DFT results

| compound | space group | case | theory | result | measured |
|---|---|---|---|---|---|
| Sc5AlN6 | C2/m, monoclinic | - | DFT (PBEsol) | length of lattice vector a 13.61 angstrom; b-axis lattice constant 3.119 angstrom; c-axis length 6.226 angstrom; crystallographic density Dx 4.335 g/cm^3; average nearest-neighbor distance 2.174 angstrom; β angle of the conventional unit cell 103.2 degrees | - |
| γ-Y2Si2O7 | P2_1/c, monoclinic | - | DFT (PBEsol) | length of lattice vector a 4.720 angstrom; b-axis lattice constant 10.82 angstrom; c-axis length 5.566 angstrom; crystallographic density Dx 4.066 g/cm^3; average nearest-neighbor distance 1.751 angstrom; β angle of the conventional unit cell 95.99 degrees | density = 4.04 g/cm³ (γ, theoretical density) |
| In3As2Sb | I-4m2 | - | DFT (PBEsol) | length of lattice vector a 4.413 angstrom; c-axis length 18.54 angstrom; crystallographic density Dx 5.669 g/cm^3; average nearest-neighbor distance 2.674 angstrom; closest atom–atom distance 2.652 angstrom | - |
| lautite (CuAsS) | - | Zn dopant on a Cu site (ZnCu), dopant: Zn, 12.5% | r2SCAN meta-GGA | length of lattice vector a 11.35 angstrom; b-axis lattice constant 3.877 angstrom; c-axis length 5.326 angstrom; mean distance between the dopant and its 4 nearest neighbours 2.388 angstrom; relative variation of the volume per atom 1.296 % | - |
| MoWS2Te2 | P-6m2, hexagonal | (0001) biaxial strain ε∥ = -0.75%, ordered-cell indexing | PBE+D3(BJ) | length of lattice vector a 3.283 angstrom; c-axis length 13.02 angstrom | - |
| MgZn4Se3Te2 | Cm, monoclinic | As dopant on a Se site (AsSe) (next to 4 Zn), dopant: As, 6.67% | r2SCAN meta-GGA | length of lattice vector a 13.86 angstrom; b-axis lattice constant 4.160 angstrom; c-axis length 10.24 angstrom; mean distance between the dopant and its 4 nearest neighbours 2.400 angstrom; relative variation of the volume per atom -0.116 % | - |
| LiFeI4 | C2/m, monoclinic | - | rev-vdW-DF2 | length of lattice vector a 13.48 angstrom; b-axis lattice constant 3.998 angstrom; c-axis length 7.023 angstrom; crystallographic density Dx 5.118 g/cm^3; average nearest-neighbor distance 2.767 angstrom; β angle of the conventional unit cell 102.1 degrees | - |
| SiC | Imm2, orthorhombic | N dopant on a C site (NC), biaxial ε∥ = +2.25% on (110), 6.25% N | DFT (PBE) | length of lattice vector a 3.064 angstrom; b-axis lattice constant 3.166 angstrom; c-axis length 4.478 angstrom; mean distance between the dopant and its 4 nearest neighbours 1.959 angstrom; relative variation of the volume per atom -0.466 % | - |
| TiSb2 | I4/mcm, tetragonal | - | r2SCAN meta-GGA | length of lattice vector a 6.700 angstrom; c-axis length 5.802 angstrom | a = 6.654, c = 5.806 Å (C16) |
| D03 Fe3Si | - | Al dopant on a Si site (AlSi), substituted fraction x = 1/8 | DFT (PBEsol) | length of lattice vector a 5.548 angstrom; mean distance between the dopant and its 8 nearest neighbours 2.443 angstrom; relative variation of the volume per atom 0.897 % | - |
| Na3Li3Sb2 | P3m1, trigonal | - | DFT (PBE) | length of lattice vector a 5.070 angstrom; c-axis length 8.964 angstrom; crystallographic density Dx 2.773 g/cm^3; average nearest-neighbor distance 2.946 angstrom; closest atom–atom distance 2.923 angstrom | - |
| TiSSe | P3m1, trigonal | - | PBE+D3(BJ) | length of lattice vector a 3.415 angstrom; c-axis length 5.739 angstrom | - |